First-principles data

formula; space group; case; method; remark; ²⁹Si A-tensor principal component of least magnitude [MHz]; ²⁹Si hyperfine parameter A_2 (principal values ordered by magnitude) [MHz]; ²⁹Si A-tensor eigenvalue of greatest magnitude [MHz]
4H-SiC; P63mc; Ag on Si's site, 4H polytype, charge 0, spin 3/2, on the hexagonal site of Si, about C3v symmetry, nucleus: Si with 4 C at 1.85 to 1.88 Å, 3.12 Å from the atom with the most spin, mean of 3 alike; HSE06; the isotropic part lacks core polarization; 4.65; 5.10; 5.26